DFT results

With SevenNet-l3i5+D3(BJ) (machine-learned potential), we obtain for Sr2SF2 in I4/mmm a cell volume per atom of 19.4 A^3/atom.

With DFT-r2SCAN, we obtain for LiMgPtSb in No. 216 a cell volume per atom of 17.0 A^3/atom.

With DFT-r2SCAN, we obtain for ordered Cs0.5Na0.5MgAs in No. 99 a cell volume per atom of 29.2 A^3/atom.

With DFT-r2SCAN, we obtain for Ta2Ti2C3 in No. 160 a cell volume per atom of 11.9 A^3/atom.